1. Al₄Zr₂C₅ (space group No. 166), lead substituting for zirconium, 1 in 6: r²SCAN density of states within about 0.4 eV of the Fermi level 0.148 states/eV per atom
2. Zr₆TiBi₂ (space group No. 157): GGA-PBEsol density of states within about 0.4 eV of the Fermi level 0.828 states/eV per atom
3. fluorite-type PtSn₂ (space group No. 225), calcium substituting for platinum, 1 in 8: r²SCAN density of states within about 0.4 eV of the Fermi level 0.376 states/eV per atom
4. TaPtSSe₃ (space group No. 156), arsenic substituting for selenium (site 3 of 3), 1 in 12: MS1 density of states within about 0.4 eV of the Fermi level 0.469 states/eV per atom
5. CaLa5S8 (space group I-4), Gd substituting for La (site 1 of 2), 1 in 10: GGA-PBEsol density of states within about 0.4 eV of the Fermi level 0.695 states/eV per atom, spin polarisation near the Fermi level -29.34 %, net spin moment of the cell 6.613 μB, largest spin moment on one atom 6.812 μB
6. Ru₆Al₅P (space group No. 71), neutral aluminum monovacancy (site 1 of 3), 24-atom cell: r2SCAN+D3(BJ)-ATM density of states within about 0.4 eV of the Fermi level 0.685 states/eV per atom
7. Rh6BSn4 (space group P63/mmc), Ga substituting for B, 1 in 4: r2SCAN+SOC density of states within about 0.4 eV of the Fermi level 0.293 states/eV per atom
8. NbRu₂Fe (space group No. 123), neutral ruthenium monovacancy, 32-atom cell: r²SCAN density of states within about 0.4 eV of the Fermi level 0.536 states/eV per atom, spin polarisation near the Fermi level -21.18 %, net spin moment of the cell 35.07 μB, largest spin moment on one atom 3.454 μB
9. TaSnPt2Se8 (space group Pm), neutral Ta-on-Pt antisite (site 1 of 2), 24-atom cell: r2SCAN+D3(BJ) density of states within about 0.4 eV of the Fermi level 0.310 states/eV per atom
10. alpha-Sr2VO4 (space group I4/mmm), Gd substituting for V, 1 in 5: GGA-PBEsol density of states within about 0.4 eV of the Fermi level 0.260 states/eV per atom, spin polarisation near the Fermi level 58.70 %, net spin moment of the cell 9.324 μB, largest spin moment on one atom 6.659 μB
11. Be₄B (space group No. 129), neutral beryllium monovacancy (11-fold site), 40-atom cell: LAK density of states within about 0.4 eV of the Fermi level 0.102 states/eV per atom
12. Au2SnSb2 (space group R-3m), neutral Cu interstitial, 35-atom cell: r²SCAN density of states within about 0.4 eV of the Fermi level 0.451 states/eV per atom
13. NbWS₃Se, bismuth substituting for selenium in a sheet, 1 in 6: GGA-PBEsol density of states within about 0.4 eV of the Fermi level 0.455 states/eV per atom
14. Ca₃Ni₄Si₄ (space group No. 217): r²SCAN density of states within about 0.4 eV of the Fermi level 0.504 states/eV per atom
15. Ca₂PtAuN (space group No. 123), phosphorus substituting for nitrogen, 1 in 8: HSE03 density of states within about 0.4 eV of the Fermi level 0.389 states/eV per atom
16. MgCu5 (space group P6/mmm): GGA-PBEsol density of states within about 0.4 eV of the Fermi level 0.332 states/eV per atom
17. WVO₄ (space group No. 60): HSE06 (remark: not the ground state) density of states within about 0.4 eV of the Fermi level 0.133 states/eV per atom, spin polarisation near the Fermi level 98.78 %, largest spin moment on one atom 1.784 μB
18. Cu₂ZnAlSe₄ (space group No. 121): HSEsol density of states within about 0.4 eV of the Fermi level 0.391 states/eV per atom
19. Ti₄VBi₂ (space group No. 140): r²SCAN density of states within about 0.4 eV of the Fermi level 0.838 states/eV per atom, shear modulus (Hill average) 43.17 GPa, Young's modulus (Hill average) 107.6 GPa, elastic constant C11 138.8 GPa, elastic constant C12 47.34 GPa, elastic constant C13 32.16 GPa
20. RuPt (space group No. 166), neutral ruthenium monovacancy, 32-atom cell: r²SCAN density of states within about 0.4 eV of the Fermi level 1.251 states/eV per atom
21. AgPt₃Cu₂Al₁₀ (space group No. 38): GGA-PBEsol density of states within about 0.4 eV of the Fermi level 0.344 states/eV per atom
22. ScHfZr₂ (space group No. 123): v2-sregTM density of states within about 0.4 eV of the Fermi level 1.427 states/eV per atom
23. ScTe (space group P63/mmc): BEEF-vdW density of states within about 0.4 eV of the Fermi level 0.722 states/eV per atom
24. HfIrGe (space group No. 186): BEEF-vdW density of states within about 0.4 eV of the Fermi level 0.589 states/eV per atom